Relaxed structures from a DFT study of interstitial O in amorphous In-Ga-Zn oxide (In:Ga:Zn = 3:2:1)

They can include metastable forms and reference structures, such as a clean host or a free molecule. Learned potentials proposed many of the starting structures, and made any amorphous part.

A periodic cell (Ga24In36O103Zn12, charge -1, net moment 1 μB), relaxed in r2SCAN:
175
Lattice="13.0773 0 0 0 13.0773 0 0 0 13.0773" pbc="T T T"
In 1.542 0.437 0.011
O 7.273 1.086 0.018
In 1.074 3.861 0.285
O 5.259 6.616 0.517
In 10.512 9.301 0.611
Ga 11.808 1.289 0.691
O 0.815 10.37 0.731
In 8.744 12.693 0.78
In 8.877 5.106 0.879
O 2.892 4.756 1.04
O 12.501 8.137 1.012
O 3.103 8.842 1.146
O 2.803 12.251 1.164
O 1.931 2.114 1.264
O 7.639 11.052 1.396
O 13.042 0.164 1.543
O 4.891 1.325 1.458
Zn 7.615 8.424 1.548
In 6.805 2.265 1.748
Ga 1.192 8.742 1.71
O 5.406 3.918 1.758
O 11.292 2.423 2.059
O 0.24 4.534 2.096
O 10.403 5.801 2.107
O 7.797 6.541 2.139
O 10.879 10.865 2.12
In 3.619 2.852 2.274
O 8.44 3.55 2.254
In 12.349 6.386 2.261
Zn 4.245 12.769 2.336
O 6.01 9.202 2.406
In 12.866 11.312 2.385
O 8.829 0.699 2.524
In 5.899 5.827 2.463
O 1.334 7.002 2.456
O 9.464 8.643 2.454
Ga 2.616 5.716 2.611
Ga 4.262 8.593 2.624
Ga 9.65 2.3 2.873
Zn 1.284 0.799 2.958
O 4.118 6.778 3.129
Ga 12.564 3.276 3.152
Ga 6.832 10.826 3.221
O 0.693 9.607 3.281
O 5.827 12.41 3.369
Ga 9.937 10.085 3.549
O 3.154 0.925 3.569
In 9.457 6.844 3.723
O 6.578 2.207 3.87
O 2.992 4.301 3.855
O 3.603 9.556 4.046
O 8.559 11.168 3.996
O 0.617 2.197 4.05
O 0.676 12.227 4.147
O 11.773 7.016 4.228
O 6.211 5.094 4.404
Zn 9.224 12.982 4.383
O 11.708 3.942 4.578
O 11.067 0.41 4.692
Ga 6.268 0.606 4.661
O 9.333 2.342 4.668
Zn 12.721 8.68 4.736
Zn 1.954 10.561 4.663
In 7.79 3.79 4.76
O 11.046 9.711 4.946
O 6.298 10.318 5.047
Zn 1.803 3.337 5.064
O 9.229 5.344 5.158
Ga 3.238 0.444 5.326
O 8.674 8.153 5.332
Ga 4.849 9.288 5.4
Ga 12.524 12.716 5.445
In 4.562 5.724 5.46
O 5.611 7.602 5.513
O 7.702 0.039 5.768
In 11.782 5.566 5.847
O 4.928 0.873 5.873
In 11.079 2.31 5.859
O 2.877 11.853 5.947
O 0.937 9.52 6.001
O 2.844 6.59 6.08
Ga 7.223 7.737 6.343
O 2.504 1.831 6.375
Zn 7.235 11.219 6.449
O 0.908 3.83 6.737
In 10.106 9.011 6.701
O 12.774 1.119 6.753
O 0.151 6.671 6.836
O 12.076 11.575 6.791
O 8.042 3.384 6.904
Zn 2.326 8.27 6.871
O 3.974 9.489 6.996
O 4.786 4.357 7.138
O 10.987 3.964 7.192
Zn 1.679 5.516 7.194
In 9.3 5.28 7.348
O 10.664 6.975 7.291
In 8.136 1.275 7.452
Ga 1.026 2.17 7.527
In 4.269 2.195 7.517
O 7.436 6.227 7.461
O 8.677 10.381 7.455
Ga 3.849 11.389 7.467
Ga 0.226 10.285 7.583
O 10.215 1.287 7.656
O 5.724 11.473 7.849
Zn 6.557 3.906 7.937
O 7.016 8.733 7.961
O 11.755 9.257 8.112
O 6.196 1.734 8.203
Ga 12.43 7.49 8.268
O 3.813 0.139 8.449
In 11.879 12.94 8.435
O 1.199 8.71 8.459
O 0.615 11.685 8.812
O 2.336 5.894 8.932
Ga 5.772 13.057 8.898
O 7.828 12.871 8.984
In 10.478 2.848 9.116
O 3.645 3.176 9.249
In 4.283 5.277 9.219
Ga 6.897 6.814 9.168
O 5.141 7.363 9.219
In 5.241 9.499 9.207
O 3.399 10.694 9.187
O 1.092 1.516 9.264
O 9.655 4.87 9.428
In 8.551 10.96 9.543
O 6.391 4.894 9.584
O 10.692 11.746 9.79
In 2.233 12.571 9.806
O 12.22 3.718 9.958
O 12.503 6.718 9.958
O 9.558 9.192 10.01
Zn 11.345 9.861 10.046
O 8.595 2.497 10.122
O 11.551 1.13 10.184
In 2.086 9.273 10.248
O 6.783 10.14 10.435
O 5.837 0.291 10.696
Ga 13.071 2.261 10.674
In 1.482 5.56 10.718
O 7.935 6.78 10.671
Ga 3.211 2.549 10.879
In 8.106 4.479 10.891
In 11.24 5.305 10.912
O 13.021 9.434 10.933
In 7.848 0.819 10.986
O 1.634 3.457 11.288
O 3.772 5.529 11.331
Ga 8.993 8.092 11.327
O 2.876 0.753 11.438
O 4.031 9.182 11.4
Ga 11.138 12.593 11.436
O 1.987 11.092 11.46
O 1.795 7.547 11.637
O 8.501 12.016 11.742
O 13.044 12.681 11.811
In 12.746 7.639 12.022
O 4.584 2.727 12.069
Ga 0.141 10.851 12.149
O 9.836 4.619 12.202
O 10.6 7.632 12.192
O 13.055 5.481 12.283
In 3.795 7.396 12.396
In 6.939 10.657 12.441
O 11.266 10.8 12.354
In 5.044 0.671 12.549
O 12.907 2.196 12.594
O 7.181 4.428 12.751
In 5.073 4.61 12.79
O 10.432 0.494 12.893
O 8.33 8.98 12.852
In 3.37 10.639 12.972
O 5.181 11.639 12.971

A periodic cell (Ga24In36O103Zn12, charge -1, net moment 1 μB), relaxed in HSE06:
175
Lattice="13.0773 0 0 0 13.0773 0 0 0 13.0773" pbc="T T T"
In 1.548 0.419 0.015
O 7.258 1.109 0.022
In 1.045 3.845 0.281
O 5.236 6.591 0.528
In 10.531 9.306 0.619
Ga 11.809 1.271 0.688
O 0.806 10.36 0.738
In 8.709 12.718 0.763
In 8.876 5.11 0.893
O 2.85 4.754 1.035
O 12.528 8.106 1.003
O 2.815 12.241 1.143
O 1.912 2.106 1.242
O 3.098 8.845 1.165
O 7.613 11.083 1.368
O 13.045 0.15 1.542
O 4.871 1.341 1.452
Zn 7.603 8.409 1.537
In 6.777 2.284 1.742
O 5.385 3.923 1.744
Ga 1.192 8.726 1.715
O 11.278 2.39 2.063
O 0.165 4.525 2.051
O 10.39 5.817 2.118
O 7.774 6.525 2.149
O 10.915 10.817 2.13
In 3.585 2.868 2.231
O 8.436 3.526 2.206
In 12.34 6.39 2.271
Zn 4.229 12.792 2.341
O 9.458 8.632 2.435
O 6 9.209 2.39
In 12.881 11.3 2.387
O 8.851 0.675 2.521
In 5.881 5.811 2.477
O 1.326 6.987 2.481
Ga 2.618 5.715 2.611
Ga 4.261 8.593 2.634
Ga 9.627 2.288 2.862
Zn 1.256 0.794 2.972
Ga 12.533 3.276 3.14
O 4.118 6.777 3.124
Ga 6.831 10.839 3.191
O 0.706 9.603 3.281
O 5.821 12.419 3.362
Ga 9.937 10.058 3.54
O 3.126 0.911 3.569
In 9.445 6.839 3.721
O 2.958 4.274 3.813
O 6.611 2.201 3.854
O 0.595 2.209 4.032
O 8.565 11.15 3.961
O 3.613 9.536 4.069
O 11.773 7.005 4.237
O 0.646 12.217 4.159
O 6.17 5.058 4.41
Zn 9.222 12.955 4.364
Ga 6.263 0.611 4.649
O 11.71 3.939 4.585
O 11.044 0.403 4.742
O 9.335 2.374 4.656
Zn 12.729 8.683 4.733
Zn 1.957 10.546 4.683
In 7.771 3.784 4.78
O 11.054 9.714 4.937
O 6.306 10.325 5.011
Zn 1.79 3.325 5.053
O 9.174 5.354 5.16
Ga 3.238 0.447 5.324
O 8.71 8.165 5.309
Ga 4.879 9.29 5.4
In 4.599 5.746 5.525
O 5.646 7.602 5.521
Ga 12.504 12.699 5.466
O 7.695 0.039 5.746
O 4.92 0.919 5.847
In 11.772 5.556 5.839
In 11.063 2.308 5.857
O 2.896 11.855 5.95
O 0.947 9.5 6.013
O 2.871 6.579 6.135
Ga 7.265 7.775 6.334
O 2.496 1.818 6.382
Zn 7.225 11.196 6.442
O 0.929 3.822 6.74
In 10.12 9.043 6.683
O 12.754 1.115 6.767
O 12.1 11.556 6.819
O 8.026 3.382 6.915
O 0.109 6.64 6.884
Zn 2.359 8.28 6.901
O 4.025 9.502 7.005
O 10.967 3.971 7.173
O 4.808 4.363 7.177
Zn 1.658 5.522 7.229
In 9.277 5.263 7.344
O 10.62 6.978 7.272
In 8.135 1.247 7.42
O 8.731 10.435 7.435
Ga 1.012 2.162 7.525
In 4.245 2.185 7.524
O 7.5 6.336 7.52
Ga 3.857 11.406 7.475
Ga 0.259 10.253 7.618
O 10.197 1.296 7.656
O 7.039 8.952 7.785
O 5.727 11.531 7.818
Zn 6.545 3.799 8.013
O 11.766 9.229 8.114
O 6.196 1.732 8.173
Ga 12.278 7.423 8.26
In 11.896 12.915 8.445
O 3.813 0.153 8.457
O 1.281 8.776 8.478
O 0.638 11.698 8.814
Ga 5.774 13.071 8.903
O 2.34 5.867 8.964
O 7.828 12.887 8.986
In 10.462 2.824 9.108
In 5.292 9.508 9.112
In 4.289 5.278 9.212
Ga 6.901 6.724 9.234
O 5.202 7.38 9.194
O 3.461 10.706 9.203
O 1.107 1.53 9.264
O 3.69 3.17 9.27
O 9.654 4.84 9.42
In 8.558 10.971 9.527
O 6.405 4.869 9.611
O 10.697 11.737 9.795
In 2.251 12.561 9.813
O 12.198 3.674 9.937
O 12.41 6.74 9.963
O 9.541 9.203 10.017
Zn 11.342 9.848 10.062
O 11.562 1.1 10.171
O 8.616 2.497 10.174
In 2.122 9.281 10.272
O 6.774 10.174 10.392
O 5.832 0.361 10.684
Ga 13.068 2.237 10.666
O 7.968 6.767 10.699
In 1.553 5.556 10.771
Ga 3.209 2.543 10.886
In 8.148 4.47 10.918
In 11.266 5.252 10.894
O 13.031 9.426 10.946
In 7.84 0.822 10.984
O 1.638 3.454 11.297
O 3.804 5.545 11.326
Ga 8.992 8.111 11.344
O 2.869 0.751 11.438
Ga 11.15 12.579 11.442
O 4.008 9.17 11.451
O 1.994 11.091 11.462
O 1.793 7.532 11.651
O 8.475 12.035 11.737
O 13.052 12.673 11.834
In 12.735 7.628 12.006
O 4.566 2.733 12.09
O 9.853 4.681 12.215
O 13.061 5.471 12.238
O 10.596 7.709 12.229
Ga 0.147 10.84 12.156
In 3.787 7.394 12.428
In 6.932 10.663 12.41
O 11.271 10.797 12.353
In 5.046 0.678 12.549
O 12.883 2.197 12.582
O 7.192 4.446 12.746
In 5.096 4.612 12.774
O 8.274 8.989 12.839
O 10.433 0.471 12.895
O 5.178 11.649 12.91
In 3.381 10.635 12.969

A periodic cell (Ga24In36O103Zn12, charge -2), relaxed in r2SCAN:
175
Lattice="13.0773 0 0 0 13.0773 0 0 0 13.0773" pbc="T T T"
In 1.545 0.424 0.009
O 7.268 1.093 0.03
In 1.07 3.85 0.285
O 5.238 6.607 0.526
In 10.499 9.299 0.592
Ga 11.813 1.27 0.69
O 0.815 10.358 0.722
In 8.73 12.684 0.788
In 8.857 5.124 0.879
O 12.499 8.126 1
O 2.882 4.733 1.066
O 3.086 8.833 1.175
O 2.788 12.244 1.194
O 1.93 2.102 1.262
O 7.631 11.027 1.391
O 13.047 0.154 1.55
O 4.882 1.334 1.458
Zn 7.599 8.454 1.527
In 6.8 2.279 1.741
Ga 1.187 8.727 1.708
O 5.397 3.923 1.773
O 11.302 2.411 2.056
O 0.219 4.526 2.084
O 10.378 5.822 2.113
O 7.783 6.565 2.137
O 10.886 10.868 2.098
O 8.445 3.555 2.248
In 3.609 2.847 2.288
In 12.331 6.38 2.25
Zn 4.256 12.769 2.331
O 9.45 8.66 2.443
O 5.996 9.195 2.418
In 12.875 11.3 2.381
O 8.846 0.692 2.527
In 5.894 5.835 2.469
O 1.318 6.987 2.467
Ga 2.605 5.709 2.624
Ga 4.249 8.588 2.636
Ga 9.655 2.299 2.86
Zn 1.303 0.774 2.957
Ga 12.581 3.252 3.148
O 4.107 6.77 3.147
Ga 6.837 10.832 3.211
O 0.693 9.598 3.277
O 5.842 12.423 3.356
Ga 9.945 10.102 3.53
O 3.168 0.92 3.576
In 9.429 6.883 3.731
O 6.59 2.219 3.857
O 2.989 4.301 3.873
O 0.648 2.186 4.04
O 8.568 11.179 3.984
O 3.611 9.557 4.063
O 0.691 12.215 4.147
O 11.761 7.024 4.214
O 6.224 5.104 4.409
Zn 9.241 12.99 4.397
O 11.742 3.916 4.583
O 11.087 0.406 4.705
Ga 6.281 0.618 4.651
O 9.358 2.358 4.655
In 7.809 3.797 4.749
Zn 12.724 8.676 4.746
Zn 1.959 10.554 4.673
O 11.049 9.704 4.919
O 6.313 10.345 5.042
Zn 1.806 3.328 5.087
O 9.28 5.352 5.156
Ga 3.253 0.442 5.337
In 4.546 5.735 5.448
O 8.644 8.156 5.372
Ga 4.88 9.299 5.396
O 5.613 7.603 5.513
Ga 12.544 12.706 5.454
O 7.718 0.077 5.743
In 11.709 5.569 5.805
O 4.942 0.892 5.86
In 11.087 2.304 5.873
O 0.954 9.496 5.995
O 2.904 11.844 5.951
O 2.818 6.593 6.081
O 2.519 1.821 6.391
Ga 7.205 7.716 6.412
Zn 7.337 11.21 6.409
In 10.074 9.112 6.703
O 12.783 1.111 6.765
O 0.916 3.813 6.755
O 12.13 11.55 6.79
O 8.032 3.374 6.884
O 0.072 6.643 6.854
Zn 2.363 8.275 6.89
O 4.024 9.491 7.005
O 4.751 4.361 7.113
O 10.974 3.974 7.19
Zn 1.632 5.532 7.196
O 10.58 7.011 7.301
In 9.281 5.277 7.367
O 7.368 6.114 7.436
O 8.916 10.685 7.351
In 8.126 1.277 7.459
Ga 1.043 2.157 7.545
In 4.302 2.203 7.523
Ga 3.888 11.4 7.475
Ga 0.272 10.252 7.609
O 10.213 1.293 7.658
Zn 6.559 4.061 7.844
O 5.773 11.479 7.814
O 7.017 8.572 8.068
O 11.781 9.239 8.11
O 6.2 1.708 8.214
Ga 12.259 7.424 8.249
O 3.832 0.132 8.445
In 11.869 12.91 8.428
O 1.292 8.767 8.46
O 0.629 11.688 8.824
O 2.309 5.85 8.933
Ga 5.799 13.04 8.903
O 7.844 12.888 9.012
In 10.471 2.839 9.13
Ga 6.844 6.903 9.136
In 5.295 9.452 9.098
O 3.467 10.701 9.205
O 1.11 1.514 9.282
O 3.64 3.169 9.251
In 4.269 5.274 9.255
O 9.656 4.865 9.433
O 5.039 7.324 9.389
In 8.546 10.923 9.41
O 6.367 4.885 9.582
O 10.697 11.739 9.796
In 2.259 12.563 9.803
O 12.214 3.712 9.972
O 12.452 6.719 9.952
O 9.566 9.185 9.978
Zn 11.351 9.862 10.038
O 11.553 1.121 10.178
O 8.606 2.504 10.158
In 2.138 9.289 10.259
O 6.784 10.174 10.388
O 7.918 6.781 10.639
O 5.845 0.268 10.707
Ga 13.068 2.247 10.677
In 1.468 5.549 10.723
Ga 3.208 2.544 10.879
In 8.071 4.502 10.872
In 11.226 5.293 10.931
O 13.036 9.44 10.919
In 7.86 0.808 10.989
O 1.626 3.442 11.296
Ga 8.979 8.092 11.294
O 2.883 0.749 11.445
O 3.722 5.486 11.37
Ga 11.121 12.578 11.441
O 4.024 9.213 11.481
O 1.995 11.113 11.47
O 1.793 7.541 11.621
O 8.512 12.025 11.779
O 13.031 12.682 11.831
In 12.743 7.65 12
O 4.583 2.721 12.069
Ga 0.147 10.85 12.139
O 9.807 4.628 12.205
O 10.589 7.64 12.178
O 13.046 5.484 12.283
O 11.269 10.785 12.345
In 3.811 7.384 12.357
In 6.931 10.674 12.393
In 5.05 0.672 12.549
O 12.899 2.194 12.598
O 7.165 4.437 12.754
In 5.059 4.6 12.805
O 8.314 8.982 12.822
O 10.431 0.487 12.899
In 3.367 10.636 13.003
O 5.183 11.648 13.003

A periodic cell (Ga24In36O103Zn12, charge -2), relaxed in HSE06:
175
Lattice="13.0773 0 0 0 13.0773 0 0 0 13.0773" pbc="T T T"
In 1.556 0.41 0.012
O 7.253 1.121 0.034
In 1.046 3.837 0.283
O 5.217 6.592 0.538
In 10.512 9.31 0.601
Ga 11.82 1.257 0.69
O 0.811 10.352 0.732
In 8.701 12.719 0.768
In 8.857 5.132 0.881
O 12.524 8.1 0.992
O 2.843 4.731 1.066
O 1.916 2.094 1.243
O 3.085 8.839 1.185
O 2.807 12.236 1.169
O 7.617 11.066 1.371
O 13.055 0.142 1.55
O 4.868 1.347 1.455
Zn 7.587 8.435 1.518
In 6.775 2.298 1.736
Ga 1.186 8.715 1.713
O 5.382 3.93 1.755
O 0.153 4.521 2.044
O 11.297 2.385 2.061
O 10.365 5.843 2.115
O 7.762 6.549 2.146
O 10.924 10.818 2.119
In 3.581 2.864 2.247
O 8.446 3.534 2.188
In 12.322 6.385 2.259
Zn 4.244 12.792 2.341
O 9.438 8.654 2.434
O 5.992 9.208 2.405
In 12.892 11.291 2.383
O 8.873 0.674 2.521
In 5.877 5.821 2.48
O 1.312 6.976 2.485
Ga 2.608 5.711 2.627
Ga 4.252 8.59 2.64
Ga 9.64 2.296 2.843
Zn 1.283 0.772 2.97
Ga 12.558 3.257 3.14
O 4.109 6.773 3.14
Ga 6.841 10.843 3.191
O 0.704 9.596 3.279
O 5.838 12.426 3.359
Ga 9.945 10.079 3.53
O 3.147 0.906 3.58
In 9.417 6.879 3.727
O 6.625 2.215 3.841
O 2.969 4.278 3.837
O 0.637 2.202 4.02
O 8.575 11.168 3.962
O 3.623 9.547 4.074
O 11.759 7.016 4.218
O 0.664 12.209 4.159
O 6.193 5.074 4.412
Zn 9.243 12.975 4.375
Ga 6.279 0.627 4.641
O 9.364 2.392 4.635
O 11.755 3.917 4.594
O 11.07 0.41 4.746
Zn 12.725 8.682 4.745
Zn 1.963 10.544 4.691
In 7.798 3.796 4.766
O 11.04 9.692 4.926
O 6.327 10.342 5.024
Zn 1.802 3.318 5.08
O 9.251 5.354 5.145
Ga 3.261 0.442 5.34
O 8.652 8.153 5.366
Ga 4.902 9.3 5.391
In 4.574 5.743 5.504
O 5.631 7.601 5.516
Ga 12.53 12.704 5.471
O 7.718 0.081 5.726
O 4.942 0.929 5.841
In 11.696 5.566 5.799
In 11.072 2.309 5.871
O 0.959 9.483 6.008
O 2.928 11.844 5.956
O 2.841 6.578 6.124
O 2.519 1.804 6.402
Ga 7.224 7.706 6.411
Zn 7.336 11.213 6.399
In 10.069 9.118 6.699
O 12.769 1.114 6.777
O 0.946 3.804 6.759
O 12.147 11.548 6.812
O 8.027 3.361 6.882
O 0.035 6.614 6.89
Zn 2.391 8.283 6.905
O 4.059 9.498 7.004
O 4.766 4.352 7.138
O 10.961 3.98 7.171
Zn 1.615 5.537 7.231
O 10.538 7.011 7.287
In 8.126 1.26 7.432
In 9.269 5.258 7.358
O 7.379 6.113 7.435
O 8.911 10.676 7.353
Ga 1.037 2.151 7.543
In 4.286 2.199 7.532
Ga 3.905 11.4 7.482
Ga 0.286 10.236 7.628
O 10.199 1.305 7.66
O 5.784 11.508 7.8
Zn 6.558 3.983 7.902
O 7.024 8.569 8.055
O 11.785 9.222 8.108
O 6.204 1.718 8.186
Ga 12.174 7.392 8.249
In 11.89 12.898 8.441
O 3.84 0.132 8.451
O 1.345 8.808 8.475
O 0.65 11.696 8.825
Ga 5.805 13.053 8.902
O 2.317 5.819 8.966
O 7.846 12.905 9.009
In 10.455 2.817 9.128
Ga 6.857 6.901 9.123
In 5.318 9.447 9.073
O 3.507 10.699 9.213
O 1.123 1.521 9.281
O 3.684 3.165 9.274
In 4.285 5.278 9.257
O 9.661 4.84 9.415
O 5.056 7.323 9.36
In 8.548 10.939 9.401
O 6.38 4.888 9.594
O 10.707 11.74 9.801
In 2.278 12.551 9.806
O 12.198 3.671 9.949
O 12.373 6.745 9.959
O 9.553 9.215 9.994
Zn 11.351 9.858 10.045
O 11.567 1.099 10.17
O 8.627 2.519 10.209
In 2.154 9.29 10.279
O 6.775 10.213 10.363
O 7.945 6.798 10.613
O 5.842 0.34 10.693
Ga 13.071 2.23 10.67
In 1.534 5.546 10.773
Ga 3.208 2.538 10.888
In 8.094 4.534 10.871
In 11.252 5.249 10.899
O 13.039 9.434 10.935
In 7.85 0.828 10.984
O 1.631 3.439 11.306
Ga 8.976 8.114 11.304
O 2.879 0.743 11.442
O 3.747 5.504 11.375
Ga 11.138 12.572 11.447
O 4.007 9.192 11.506
O 2.002 11.103 11.469
O 1.789 7.534 11.636
O 8.486 12.059 11.776
O 13.046 12.676 11.85
In 12.727 7.638 11.987
O 4.563 2.727 12.096
Ga 0.151 10.842 12.15
O 9.81 4.725 12.195
O 13.052 5.475 12.239
O 10.582 7.724 12.212
In 3.794 7.385 12.397
In 6.936 10.686 12.374
O 11.276 10.795 12.356
In 5.055 0.68 12.549
O 12.881 2.196 12.587
O 7.177 4.475 12.735
In 5.085 4.606 12.786
O 8.263 8.99 12.813
O 10.439 0.472 12.903
O 5.183 11.656 12.94
In 3.38 10.636 12.994
